Relaxed structures from a DFT study of C on Si's site near the interface of Al2O3 on 4H-SiC(0001)

They can include metastable forms and reference structures, such as a clean host or a free molecule. Learned potentials proposed many of the starting structures, and made any amorphous part.

A periodic cell (Al50C76H4O81Si74, charge -2), relaxed in r2SCAN:
285
Lattice="11.0974 0 0 -0.4268 11.0892 0 0.2194 0.2714 24.2736" pbc="T T T"
C 8.167 0.803 0.109
C 10.316 3.091 0.22
C 7.301 3.752 0.201
C 4.269 4.446 0.162
C 6.471 6.662 0.212
C 0.427 8.217 0.192
C 5.57 9.632 0.17
C 0.049 0.099 0.277
C 5.162 1.528 0.299
C 3.418 7.522 0.276
C 8.662 8.92 0.261
C 2.578 10.484 0.275
C 2.2 2.345 0.362
C 1.283 5.247 0.376
C 9.45 5.989 0.419
Si 6.472 0.274 0.786
Si 8.597 2.529 0.783
Si 5.595 3.281 0.835
Si 4.728 6.199 0.761
Si 6.876 8.407 0.786
Si 8.992 10.694 0.847
Si 0.447 1.851 0.877
Si 7.718 5.458 0.892
Si 1.692 7.029 0.863
Si 3.912 9.217 0.899
Si 0.865 9.908 0.873
Si 3.48 1.084 0.97
Si 2.628 4.065 0.994
Si 9.905 7.711 0.983
Si 10.696 4.752 1.052
C 6.461 0.318 2.702
C 8.594 2.544 2.712
C 5.593 3.292 2.737
C 4.726 6.246 2.697
C 6.898 8.457 2.702
C 9.021 10.691 2.741
C 3.465 1.083 2.812
C 0.486 1.825 2.769
C 2.611 4.046 2.84
C 7.723 5.491 2.776
C 1.742 6.99 2.768
C 9.877 7.727 2.834
C 3.882 9.224 2.767
C 0.908 9.947 2.763
C 10.711 4.763 2.878
Si 1.75 0.58 3.414
Si 9.862 1.327 3.387
Si 6.886 2.055 3.351
Si 3.907 2.811 3.432
Si 8.988 4.261 3.429
Si 6.011 5.02 3.383
Si 3.039 5.783 3.411
Si 8.155 7.225 3.4
Si 5.177 7.971 3.353
Si 2.178 8.715 3.41
Si 10.296 9.464 3.414
Si 7.312 10.186 3.36
Si 4.336 10.934 3.401
Si 0.904 3.534 3.459
Si 0.054 6.502 3.463
C 6.881 2.072 5.248
C 7.31 10.201 5.249
C 1.755 0.588 5.298
C 9.865 1.338 5.284
C 3.901 2.81 5.314
C 0.908 3.543 5.332
C 9.005 4.287 5.308
C 6.015 5.036 5.277
C 3.039 5.779 5.302
C 0.056 6.506 5.336
C 8.158 7.242 5.283
C 5.172 7.986 5.262
C 2.181 8.72 5.297
C 10.3 9.472 5.297
C 4.324 10.942 5.277
Si 6.461 0.349 5.879
Si 3.471 1.073 5.931
Si 0.475 1.815 5.937
Si 8.572 2.565 5.92
Si 5.619 3.305 5.92
Si 2.62 4.049 5.939
Si 7.723 5.524 5.926
Si 4.748 6.27 5.922
Si 9.862 7.747 5.93
Si 6.884 8.486 5.896
Si 3.889 9.226 5.921
Si 0.91 9.955 5.942
Si 9.008 10.697 5.911
Si 10.715 4.778 5.95
Si 1.762 7.002 5.952
C 6.458 0.358 7.736
C 3.473 1.082 7.808
C 0.485 1.817 7.815
C 8.574 2.576 7.8
C 5.625 3.315 7.801
C 2.623 4.055 7.816
C 10.716 4.78 7.832
C 7.727 5.547 7.812
C 4.747 6.275 7.811
C 1.763 7 7.837
C 9.865 7.754 7.808
C 6.882 8.498 7.771
C 3.885 9.236 7.81
C 0.91 9.953 7.832
C 9.01 10.704 7.788
Si 8.141 0.844 8.419
Si 5.197 1.576 8.425
Si 2.207 2.324 8.442
Si 10.283 3.038 8.442
Si 4.341 4.535 8.446
Si 9.434 6.036 8.45
Si 6.449 6.793 8.441
Si 8.577 8.99 8.424
Si 5.609 9.743 8.402
Si 7.32 3.829 8.463
Si 1.332 5.269 8.471
Si 3.474 7.514 8.465
Si 0.472 8.228 8.463
Si 2.611 10.468 8.486
Si 10.717 11.179 8.452
C 7.944 0.796 10.324
C 5.349 1.45 10.32
C 2.241 2.329 10.317
C 10.263 3.002 10.319
C 4.363 4.506 10.338
C 9.437 6.058 10.324
C 6.435 6.855 10.33
C 8.567 9.005 10.319
C 5.655 9.955 10.296
C 10.698 11.168 10.342
C 7.343 3.871 10.392
C 1.323 5.256 10.38
C 3.479 7.538 10.364
C 0.467 8.212 10.357
C 2.602 10.486 10.43
C 6.454 0.368 10.54
Si 0.515 1.808 10.897
Si 8.529 2.512 10.938
Si 5.679 3.245 10.946
Si 4.761 6.277 10.945
Si 6.844 8.611 10.932
Si 8.935 10.737 10.938
Si 3.564 1.137 11.031
Si 2.642 4.046 10.952
Si 10.655 4.76 10.954
Si 7.738 5.657 11.025
Si 1.757 6.987 10.975
Si 9.834 7.774 10.963
Si 3.963 9.311 10.968
Si 0.89 9.918 11.01
H 0.579 1.775 12.367
H 4.751 6.254 12.435
O 10.456 4.706 12.534
O 3.552 1.49 12.608
O 8.543 2.451 12.608
O 5.701 3.243 12.601
O 2.792 4.123 12.622
O 7.775 5.992 12.62
O 1.799 6.91 12.636
O 9.65 7.949 12.618
O 6.802 8.674 12.634
O 4.168 9.324 12.582
O 0.82 9.617 12.649
O 9.076 10.754 12.578
O 6.568 0.557 13.166
Al 5.625 10.043 13.285
Al 4.13 2.933 13.523
Al 8.034 7.533 13.558
Al 9.435 3.925 13.724
Al 10.141 9.409 13.721
Al 9.649 0.997 13.842
Al 6.919 2.199 13.765
Al 1.783 8.343 13.823
Al 2.564 5.372 13.962
O 10.497 2.548 14.144
O 10.589 11.05 14.416
O 7.786 3.743 14.563
O 8.589 8.993 14.63
O 2.557 9.825 14.62
O 3.952 4.427 14.729
O 5.201 2.146 14.755
O 2.787 7.001 14.777
O 0.26 8.479 14.826
O 8.258 1.08 14.936
Al 1.208 11.021 14.861
O 1.297 4.497 15.011
O 2.12 1.613 15.064
O 9.802 5.142 15.073
O 5.423 10.035 15.122
Al 0.803 2.745 15.152
O 7.662 6.827 15.235
Al 7.987 5.113 15.684
Al 6.753 11.143 15.808
Al 3.849 9.492 15.892
Al 0.153 5.442 16.005
Al 4.681 1.403 16.208
Al 8.135 8.385 16.252
Al 4.462 4.345 16.405
Al 2.856 7.088 16.537
O 0.607 10.557 16.599
O 10.971 2.32 16.679
Al 0.368 8.534 16.66
O 6.241 4.344 16.758
O 0.994 6.799 16.75
O 4.543 7.88 16.788
O 3.518 11.018 16.841
O 6.338 1.285 16.912
O 2.339 8.785 16.907
O 7.424 9.997 16.979
O 4.037 2.759 17.181
O 9.685 8.396 17.178
O 8.874 5.027 17.319
O 3.264 5.464 17.297
Al 0.271 0.833 17.524
Al 6.831 2.877 17.645
Al 10.01 3.513 17.749
O 0.325 4.63 17.652
O 7.284 7.411 17.723
Al 2.014 10.4 17.76
O 8.508 2.551 18.056
Al 5.615 7.727 18.179
O 1.895 1.039 18.301
Al 1.848 5.163 18.398
Al 8.641 6.443 18.351
Al 3.254 2.115 18.61
O 0.558 9.001 18.631
O 9.712 11.194 18.583
Al 7.098 10.268 18.714
O 5.527 9.424 18.889
Al 9.891 9.038 18.991
O 2.335 3.539 19.222
O 10.562 2.643 19.292
O 6.165 3.414 19.339
O 2.698 9.983 19.309
Al 9.147 1.427 19.391
O 9.807 7.204 19.432
O 4.586 1.152 19.468
O 5.349 6.419 19.503
O 7.354 0.773 19.576
O 8.186 9.279 19.64
O 1.689 6.421 19.685
Al 4.305 10.434 19.663
O 8.121 5.484 19.768
Al 1.788 8.407 19.804
Al 6.465 5.071 19.919
Al 0.959 2.858 20.129
Al 5.923 2.01 20.433
O 3.384 8.122 20.593
Al 9.418 6.267 20.925
O 1.499 1.368 21.009
Al 4.427 6.875 21.032
O 10.209 9.667 20.973
O 9.6 1.119 21.2
O 0.664 4.197 21.205
Al 1.503 5.82 21.426
Al 8.511 9.169 21.427
O 4.515 10.311 21.425
Al 11.149 0.248 21.472
O 1.374 9.082 21.5
O 4.419 2.555 21.581
O 3.418 5.47 21.596
O 11.012 6.842 21.739
O 8.279 7.379 21.727
O 7.198 2.327 21.785
O 6.43 5.124 21.77
O 5.722 7.862 21.838
O 9.239 4.686 22.02
Al 3.023 9.335 22.029
O 7.26 10.34 21.977
Al 2.97 1.447 22.1
Al 8.247 0.929 22.377
Al 7.647 3.945 22.511
Al -0.01 8.531 22.507
Al 5.742 9.579 22.487
Al 3.944 4.065 22.602
Al 6.87 6.766 22.562
Al 10.836 4.229 22.747
O 2.753 10.971 23.011
O 0.399 0.377 23.124
O 3.525 8.062 23.122
O 9.358 9.155 23.123
O 2.601 2.827 23.157
O 1.231 5.274 23.222
H 5.352 1.794 23.479
H 9.725 6.313 23.606

A periodic cell (Al50C76H4O81Si74, charge -2), relaxed in r2SCAN:
285
Lattice="11.0974 0 0 -0.4268 11.0892 0 0.2194 0.2714 24.2736" pbc="T T T"
C 8.185 0.766 0.144
C 10.339 3.084 0.227
C 7.313 3.71 0.24
C 4.282 4.417 0.166
C 6.489 6.636 0.197
C 0.46 8.194 0.174
C 5.601 9.587 0.236
C 0.038 0.099 0.307
C 5.18 1.475 0.299
C 2.226 2.294 0.347
C 3.47 7.499 0.296
C 8.685 8.892 0.282
C 2.643 10.328 0.259
C 1.306 5.227 0.404
C 9.465 5.961 0.44
Si 6.493 0.231 0.801
Si 8.619 2.491 0.792
Si 5.597 3.227 0.83
Si 4.75 6.166 0.758
Si 6.899 8.376 0.805
Si 0.927 9.899 0.833
Si 3.478 0.944 0.873
Si 0.466 1.832 0.88
Si 7.73 5.424 0.891
Si 1.731 7.005 0.86
Si 9.007 10.662 0.891
Si 2.645 4.013 0.991
Si 9.932 7.685 0.976
Si 3.925 9.188 0.964
Si 10.713 4.725 1.065
C 6.465 0.272 2.739
C 8.605 2.497 2.739
C 5.597 3.238 2.75
C 4.741 6.195 2.716
C 6.909 8.402 2.738
C 3.467 1.021 2.78
C 0.491 1.787 2.79
C 2.617 3.997 2.848
C 7.73 5.447 2.794
C 1.758 6.954 2.782
C 9.89 7.684 2.846
C 3.908 9.164 2.838
C 0.895 9.905 2.769
C 9.009 10.639 2.791
C 10.719 4.723 2.902
Si 1.76 0.533 3.401
Si 9.869 1.278 3.403
Si 6.891 2.001 3.361
Si 3.905 2.742 3.412
Si 8.995 4.211 3.437
Si 6.015 4.963 3.387
Si 3.049 5.734 3.411
Si 8.165 7.178 3.412
Si 5.19 7.915 3.382
Si 2.184 8.68 3.415
Si 10.298 9.421 3.424
Si 7.307 10.133 3.389
Si 4.334 10.888 3.409
Si 0.911 3.488 3.465
Si 0.066 6.461 3.465
C 1.757 0.533 5.312
C 9.865 1.279 5.315
C 6.88 2.009 5.28
C 3.896 2.749 5.315
C 0.907 3.488 5.349
C 9.001 4.222 5.336
C 6.017 4.967 5.3
C 3.041 5.719 5.317
C 8.157 7.186 5.316
C 5.177 7.917 5.299
C 2.179 8.668 5.322
C 10.29 9.417 5.325
C 7.301 10.136 5.295
C 4.319 10.888 5.307
C 0.054 6.451 5.351
Si 6.453 0.284 5.904
Si 3.466 1.025 5.932
Si 0.478 1.759 5.945
Si 8.573 2.497 5.941
Si 5.606 3.24 5.925
Si 2.619 3.986 5.94
Si 7.722 5.463 5.937
Si 4.748 6.201 5.936
Si 9.862 7.69 5.943
Si 6.874 8.418 5.935
Si 3.896 9.158 5.927
Si 0.901 9.899 5.941
Si 9.001 10.643 5.935
Si 10.715 4.72 5.957
Si 1.761 6.944 5.954
C 6.441 0.281 7.78
C 3.466 1.025 7.826
C 0.477 1.757 7.838
C 8.56 2.497 7.843
C 5.607 3.24 7.826
C 2.614 3.982 7.833
C 10.71 4.716 7.848
C 7.725 5.474 7.829
C 4.745 6.199 7.832
C 1.756 6.933 7.845
C 9.856 7.692 7.827
C 6.863 8.427 7.832
C 3.888 9.161 7.833
C 0.896 9.89 7.834
C 8.989 10.648 7.832
Si 5.192 1.498 8.442
Si 8.1 0.766 8.473
Si 2.193 2.254 8.459
Si 10.273 2.978 8.457
Si 7.304 3.764 8.477
Si 4.326 4.468 8.454
Si 1.327 5.204 8.472
Si 9.431 5.972 8.466
Si 6.449 6.705 8.476
Si 3.466 7.433 8.463
Si 0.466 8.161 8.469
Si 8.568 8.92 8.466
Si 5.596 9.678 8.47
Si 2.599 10.394 8.461
Si 10.704 11.117 8.458
C 5.288 1.401 10.337
C 10.242 2.944 10.342
C 9.444 5.99 10.34
C 8.559 8.928 10.347
C 10.676 11.105 10.346
C 7.922 0.725 10.392
C 2.22 2.247 10.374
C 7.31 3.801 10.396
C 4.336 4.436 10.352
C 1.325 5.183 10.382
C 6.445 6.737 10.367
C 3.471 7.439 10.361
C 0.469 8.146 10.367
C 5.607 9.828 10.389
C 2.581 10.402 10.365
C 6.351 0.275 10.917
Si 0.472 1.737 10.923
Si 8.492 2.463 10.927
Si 5.639 3.198 10.949
Si 3.524 1.016 10.964
Si 2.626 3.976 10.965
Si 10.67 4.705 10.96
Si 4.761 6.194 10.962
Si 1.752 6.911 10.982
Si 9.841 7.714 10.996
Si 6.85 8.485 11.032
Si 3.891 9.187 10.951
Si 0.876 9.868 10.974
Si 8.914 10.651 10.952
Si 7.767 5.557 11.063
O 6.234 0.273 12.332
H 0.512 1.705 12.398
O 10.569 4.666 12.545
H 4.714 6.16 12.454
O 3.675 1.111 12.638
O 8.426 2.451 12.588
O 5.603 3.168 12.618
O 2.771 3.995 12.645
O 1.834 6.862 12.643
O 9.724 7.901 12.648
O 6.885 8.318 12.628
O 3.79 9.237 12.597
O 0.878 9.671 12.617
O 9.049 10.738 12.581
O 7.975 5.735 12.691
Al 4.36 10.796 13.381
Al 3.978 2.864 13.595
Al 8.079 7.46 13.605
Al 9.358 4.134 13.7
Al 1.993 8.483 13.707
Al 10.159 9.425 13.745
Al 9.562 1.056 13.773
Al 6.914 2.41 13.782
Al 2.572 5.434 13.941
O 10.322 2.636 14.165
O 10.516 11.137 14.405
O 7.934 1.036 14.593
O 5.147 1.93 14.637
O 7.739 3.804 14.595
O 2.708 10.125 14.566
O 3.928 4.38 14.744
O 2.902 7.098 14.723
O 8.675 8.922 14.663
O 2.078 1.751 14.812
O 0.448 8.691 14.788
Al 1.149 11.108 14.845
O 1.258 4.599 14.942
O 5.209 10.421 15.021
Al 0.723 2.852 15.06
O 9.748 5.272 15.07
O 7.568 6.847 15.273
Al 7.867 5.163 15.756
Al 6.675 11.183 15.788
Al 0.136 5.556 15.961
Al 3.866 9.629 16.008
Al 4.713 1.433 16.272
Al 8.101 8.406 16.296
Al 4.436 4.422 16.44
Al 2.918 7.214 16.488
O 11.035 2.446 16.646
Al 0.411 8.626 16.63
O 0.646 10.695 16.574
O 6.224 4.365 16.713
O 1.047 6.894 16.662
O 4.584 8.067 16.783
O 2.349 8.911 16.832
O 6.367 1.373 16.873
O 7.379 10.057 16.928
O 3.503 11.12 16.955
O 9.716 8.471 17.147
O 4.043 2.81 17.18
O 3.28 5.583 17.246
O 8.782 5.095 17.323
Al 0.295 0.958 17.505
O 0.271 4.773 17.595
Al 6.859 2.925 17.652
Al 9.964 3.626 17.703
O 7.213 7.532 17.813
Al 1.983 10.479 17.84
O 8.532 2.562 17.9
O 1.895 1.124 18.317
Al 1.819 5.302 18.332
Al 8.518 6.469 18.411
Al 5.418 7.835 18.384
O 10.149 0.258 18.492
O 0.625 9.017 18.578
Al 3.241 2.2 18.654
Al 7.172 10.338 18.735
Al 9.971 8.954 18.968
O 5.589 9.599 18.991
O 2.288 3.68 19.112
O 10.43 2.883 19.285
O 6.214 3.388 19.32
Al 9.195 1.497 19.392
O 9.777 7.192 19.413
O 2.63 10.062 19.404
O 7.403 0.867 19.544
O 4.57 1.167 19.535
O 5.497 6.27 19.488
O 1.638 6.493 19.642
O 3.767 7.927 19.588
Al 1.988 8.365 19.712
O 8.358 9.421 19.66
O 8.182 5.405 19.797
Al 4.245 10.42 19.829
Al 0.838 3.191 20.044
Al 6.535 4.989 19.998
Al 5.979 1.997 20.426
Al 4.416 6.895 20.826
O 1.298 1.801 20.929
Al 9.388 6.243 20.943
O 9.664 1.021 21.133
O 10.462 9.629 21.099
O 0.623 4.467 21.167
Al 0.33 0.313 21.536
O 4.367 2.681 21.505
Al 1.472 6.092 21.454
O 1.756 8.383 21.545
Al 8.591 9.214 21.466
O 3.399 5.614 21.589
O 4.346 10.269 21.609
O 8.228 7.404 21.664
O 5.663 7.817 21.747
O 7.228 2.282 21.806
O 6.467 5.067 21.816
O 10.875 6.825 21.794
Al 2.823 1.607 21.852
O 7.217 10.29 21.994
O 1.805 11.033 21.963
O 9.224 4.665 22.069
Al 8.353 0.862 22.372
Al 0.053 8.476 22.449
Al 6.835 6.762 22.515
Al 5.645 9.486 22.546
Al 7.666 3.893 22.559
Al 3.903 4.146 22.575
Al 2.799 9.7 22.59
Al 10.866 4.295 22.74
O 2.598 2.828 23.149
O 11.05 0.544 23.199
O 1.257 5.329 23.242
O 3.698 8.223 23.179
O 9.366 9.096 23.152
H 5.39 1.739 23.477
H 9.732 6.29 23.627

A periodic cell (Al50C76H4O81Si74, charge -1, net moment 1 μB), relaxed in r2SCAN:
285
Lattice="11.0974 0 0 -0.4268 11.0892 0 0.2194 0.2714 24.2736" pbc="T T T"
C 8.165 0.771 0.123
C 10.314 3.056 0.206
C 7.301 3.723 0.215
C 4.272 4.422 0.171
C 6.478 6.632 0.231
C 0.424 8.187 0.219
C 5.575 9.598 0.203
C 0.045 0.038 0.286
C 5.163 1.488 0.311
C 2.221 2.3 0.323
C 3.416 7.49 0.28
C 8.658 8.883 0.27
C 2.576 10.431 0.337
C 1.281 5.21 0.38
C 9.449 5.954 0.435
Si 6.471 0.239 0.803
Si 0.459 1.806 0.828
Si 8.594 2.495 0.783
Si 5.59 3.245 0.831
Si 4.727 6.165 0.761
Si 6.877 8.373 0.808
Si 7.719 5.423 0.906
Si 1.689 6.993 0.866
Si 3.906 9.178 0.919
Si 0.868 9.864 0.914
Si 8.986 10.653 0.859
Si 3.478 1.037 0.973
Si 2.629 4.02 0.977
Si 9.903 7.675 0.992
Si 10.694 4.712 1.05
C 6.453 0.271 2.729
C 8.588 2.495 2.724
C 5.588 3.242 2.747
C 4.721 6.198 2.711
C 6.889 8.408 2.729
C 3.459 1.033 2.827
C 0.48 1.768 2.751
C 2.603 3.991 2.835
C 7.718 5.443 2.797
C 1.735 6.939 2.782
C 3.878 9.17 2.795
C 0.894 9.893 2.804
C 9.004 10.637 2.762
C 10.702 4.711 2.885
C 9.866 7.678 2.853
Si 1.743 0.531 3.416
Si 9.857 1.275 3.385
Si 6.878 2.003 3.361
Si 3.899 2.76 3.43
Si 0.897 3.477 3.447
Si 8.981 4.205 3.436
Si 6.002 4.967 3.389
Si 3.031 5.727 3.41
Si 8.145 7.176 3.416
Si 5.17 7.917 3.37
Si 2.172 8.661 3.423
Si 10.28 9.413 3.43
Si 7.299 10.134 3.38
Si 4.326 10.883 3.412
Si 0.045 6.449 3.465
C 1.745 0.532 5.312
C 9.856 1.276 5.297
C 6.868 2.006 5.273
C 3.888 2.752 5.32
C 0.897 3.48 5.332
C 8.99 4.218 5.328
C 6.005 4.967 5.295
C 3.028 5.713 5.311
C 0.04 6.445 5.345
C 8.14 7.184 5.312
C 5.161 7.919 5.284
C 2.172 8.66 5.319
C 10.277 9.414 5.321
C 7.293 10.135 5.282
C 4.309 10.88 5.301
Si 6.444 0.281 5.901
Si 3.457 1.023 5.931
Si 0.465 1.757 5.942
Si 8.563 2.493 5.936
Si 5.598 3.24 5.927
Si 2.606 3.983 5.939
Si 7.711 5.46 5.934
Si 4.736 6.2 5.931
Si 9.848 7.685 5.939
Si 6.861 8.418 5.928
Si 3.885 9.154 5.93
Si 0.891 9.894 5.939
Si 8.991 10.643 5.93
Si 10.705 4.713 5.951
Si 1.749 6.936 5.951
C 6.432 0.278 7.773
C 3.459 1.022 7.82
C 0.468 1.755 7.829
C 8.552 2.493 7.833
C 5.599 3.238 7.822
C 2.604 3.978 7.827
C 10.703 4.711 7.838
C 7.717 5.471 7.821
C 4.736 6.198 7.823
C 1.747 6.928 7.837
C 9.847 7.689 7.818
C 6.853 8.426 7.821
C 3.88 9.158 7.828
C 0.888 9.887 7.825
C 8.98 10.647 7.822
Si 5.185 1.496 8.439
Si 4.318 4.465 8.45
Si 10.696 11.115 8.448
Si 8.092 0.765 8.467
Si 2.185 2.251 8.454
Si 10.265 2.974 8.45
Si 7.296 3.761 8.471
Si 1.32 5.2 8.468
Si 9.424 5.968 8.456
Si 6.441 6.702 8.468
Si 3.457 7.429 8.458
Si 0.459 8.157 8.459
Si 8.559 8.918 8.455
Si 5.588 9.675 8.465
Si 2.591 10.391 8.456
C 5.282 1.398 10.331
C 10.236 2.941 10.333
C 4.33 4.433 10.346
C 9.44 5.986 10.327
C 8.554 8.926 10.334
C 10.67 11.103 10.331
C 7.915 0.724 10.386
C 2.214 2.245 10.368
C 7.304 3.798 10.387
C 1.322 5.181 10.374
C 6.44 6.734 10.358
C 3.466 7.435 10.354
C 0.466 8.142 10.353
C 5.6 9.824 10.382
C 2.575 10.399 10.358
C 6.344 0.27 10.911
Si 0.465 1.734 10.913
Si 8.487 2.463 10.919
Si 5.633 3.195 10.944
Si 10.668 4.703 10.949
Si 3.884 9.182 10.944
Si 8.909 10.65 10.938
Si 3.518 1.014 10.958
Si 2.621 3.973 10.962
Si 4.757 6.191 10.956
Si 1.747 6.909 10.975
Si 9.839 7.71 10.976
Si 6.846 8.482 11.021
Si 0.869 9.865 10.957
Si 7.764 5.553 11.05
O 6.227 0.264 12.324
H 0.504 1.7 12.388
H 4.711 6.159 12.448
O 10.58 4.667 12.533
O 3.673 1.108 12.632
O 8.426 2.465 12.58
O 5.6 3.168 12.614
O 2.767 3.993 12.642
O 1.833 6.863 12.637
O 9.733 7.898 12.627
O 6.888 8.315 12.617
O 3.777 9.229 12.591
O 0.864 9.666 12.6
O 9.056 10.743 12.565
O 7.983 5.727 12.677
Al 4.352 10.791 13.368
Al 3.969 2.855 13.596
Al 8.102 7.46 13.569
Al 9.365 4.133 13.681
Al 1.989 8.486 13.695
Al 10.182 9.444 13.705
Al 9.569 1.06 13.756
Al 6.917 2.427 13.777
Al 2.568 5.43 13.934
O 10.327 2.639 14.153
O 10.528 11.152 14.384
O 7.939 1.041 14.573
O 5.159 1.934 14.633
O 7.752 3.808 14.604
O 8.697 8.945 14.621
O 2.704 10.132 14.554
O 3.932 4.386 14.741
O 2.89 7.092 14.728
O 2.096 1.763 14.796
O 0.45 8.721 14.779
Al 1.149 11.125 14.845
Al 0.727 2.845 15.046
O 1.266 4.591 14.951
O 5.205 10.406 15.01
O 9.77 5.267 15.053
O 7.618 6.854 15.242
Al 7.932 5.175 15.746
Al 6.67 11.184 15.75
Al 0.146 5.538 15.977
Al 3.848 9.627 15.988
Al 8.152 8.416 16.23
Al 4.736 1.45 16.271
Al 4.443 4.429 16.431
Al 2.864 7.193 16.49
O 11.029 2.415 16.631
Al 0.394 8.642 16.612
O 0.639 10.736 16.581
O 6.24 4.401 16.728
O 1.001 6.913 16.65
O 4.556 8.03 16.808
O 2.332 8.911 16.805
O 6.405 1.398 16.86
O 7.361 10.038 16.886
O 3.506 11.134 16.928
O 9.716 8.492 17.148
O 4.045 2.822 17.171
O 8.883 5.098 17.317
O 3.264 5.568 17.273
Al 0.296 0.974 17.575
O 0.34 4.742 17.622
Al 6.874 2.96 17.67
Al 10.044 3.596 17.724
O 7.299 7.473 17.72
Al 1.985 10.48 17.81
O 8.558 2.613 17.987
Al 5.632 7.819 18.217
O 1.909 1.119 18.376
Al 1.865 5.222 18.413
Al 8.661 6.513 18.366
O 9.723 11.248 18.55
O 0.604 9.105 18.592
Al 3.301 2.173 18.666
Al 7.122 10.335 18.677
O 5.551 9.515 18.901
Al 9.924 9.115 18.985
O 10.6 2.677 19.22
O 2.34 3.608 19.214
O 6.234 3.508 19.316
O 2.759 9.997 19.281
O 4.708 1.232 19.409
Al 9.159 1.478 19.368
O 9.848 7.271 19.42
O 7.425 0.835 19.508
O 5.372 6.489 19.522
O 8.201 9.325 19.594
O 1.693 6.493 19.672
Al 4.327 10.524 19.721
O 8.165 5.532 19.762
Al 1.815 8.463 19.814
Al 6.5 5.153 19.945
Al 0.953 2.921 20.133
Al 5.915 2.151 20.461
O 3.4 8.166 20.608
Al 9.454 6.31 20.924
O 10.195 9.707 20.96
O 1.3 1.477 21.097
Al 4.424 6.92 21.073
O 9.574 1.176 21.193
O 0.626 4.291 21.159
Al 1.5 5.884 21.436
Al 8.506 9.185 21.399
Al 11.095 0.296 21.487
O 4.557 2.782 21.521
O 1.374 9.095 21.495
O 4.554 10.311 21.466
O 3.398 5.528 21.619
O 8.266 7.401 21.676
O 7.229 2.356 21.786
O 6.47 5.168 21.78
O 11.017 6.887 21.762
O 5.731 7.874 21.885
Al 2.967 1.352 21.989
O 9.237 4.719 22.032
O 7.27 10.356 21.976
Al 3.022 9.376 22.054
Al 8.238 0.945 22.372
Al 7.655 3.965 22.519
Al -0.011 8.599 22.527
Al 5.763 9.585 22.513
Al 3.953 4.088 22.583
Al 6.899 6.785 22.573
Al 10.833 4.234 22.728
O 2.689 2.754 23.126
O 3.505 8.051 23.13
O 9.323 9.081 23.129
O 2.73 10.922 23.092
O -0.106 11.202 23.142
O 1.228 5.247 23.224
H 5.334 1.753 23.49
H 9.721 6.29 23.622
